hydrogen interstitial (H_i) in the vicinity of the bixbyite In$_2$O$_3$(001)–amorphous Al$_2$O$_3$ interface, 2.3 Å into the bixbyite In2O3 from interface 1, bonded to 1 O at charge +1, bonded to 2 In at charge -1; HSE06 hybrid DFT (remark: one site in one model; one charge is only metastable; this method missed its lab check); transition level above valence band of bixbyite In2O3 (+1/0): 5.41 eV; transition level below conduction band of bixbyite In2O3 (+1/0): -2.81 eV; transition level above valence band of amorphous Al2O3 (+1/0): 5.56 eV; transition level below conduction band of amorphous Al2O3 (+1/0): -0.12 eV
ZrI3 adsorbed on Al-terminated D023-ZrAl3(110); rev-vdW-DF2; zero-point energy change on adsorption: 0.01 eV; net Bader charge on the adsorbate: -0.51 e; work function change on adsorption (one adsorbate per 1.47 nm²): 0.33 eV; highest harmonic wavenumber of the adsorbate: 184 cm-1
Si-C scission in Si(OH)F$_2$-CH$_2$SiH$_3$ by 2HF in water (SiC or SiCO cluster model), 3 further explicit waters, etchant at 1 mol/L, its parts already together, associative path; DLPNO-CCSD(T)/CBS//B3LYP-D4 plus ωB97M-V/SMD solvation (remark: this method missed its lab check); Gibbs energy of the product complex relative to the separated reactants (25 °C): -89.3 kJ/mol
gas-phase reaction SnCl$_4$ + HBr → SnBrCl$_3$ + HCl; CCSD(T)//ωB97X-D3(BJ) (remark: the same calculation in ωB97M-V missed its lab check on activation energies; its basis overbinds saddles with such heavy atoms, so the barrier is probably too low); activation enthalpy at 298 K (from separated reactants, singlet path): 73.7 kJ/mol
bare iridium (111) substrate, band of the skeletal bend at CH bonded to two C and Ru (the lower in wavenumber of 2 such; 3 modes per cell) at the reacting site after the step Ru(EtCp)2 → C14H17Ru* + H* (Ru(EtCp)2 dissociates at a C-H bond of an ethyl's CH3), 1.0 nm² cell; DFT (PBEsol) (remark: not checked against measurements; the product may have lower forms); infrared intensity (per cell, field normal to the surface): 12 km/mol
Cd-doped Ge (Fd-3m, 3.12 at.% substitutional Cd, 1.4×10²¹ cm⁻³), periodic array of neutral dopants, at the undoped r2SCAN lattice, no spin-orbit coupling, conduction band edge taken at L; HSE06 on r2SCAN geometries (remark: this method missed its lab check); rise of the absorption edge (undoped host with as many holes in jellium): 1.225 eV; optical effective mass (undoped host with as many holes in jellium): 0.357 m_e; unscreened plasma energy (undoped host with as many holes in jellium): 3.25 eV
sapphire (Al$_2$O$_3$), Ta$_{\mathrm{i}}$, net spin 0 μB at charge +3 and 1 μB at charge +2, in a metastable form at charge +2; DD-r2SCAN (remark: one charge is never the lowest (negative U); it has rearranged away from the named sites; from an extrapolated curve; such barriers missed their lab check, and real ones can be far lower); classical capture barrier from the configuration-coordinate curves (electron capture at charge +3): 1.44 eV
oxygen vacancy near the a-HfO$_2$/a-Al$_2$O$_3$ interface, 1.9 Å into the amorphous Al2O3 from interface 1, at a site bonded to 3 Al; TASK (remark: one site in one model; a metastable level in HSE06; not converged with the cell's size; a lower structure may be missing; the same calculation in HSE06 missed its lab check); transition level above valence band of amorphous HfO2 (+2/+1): 3.85 eV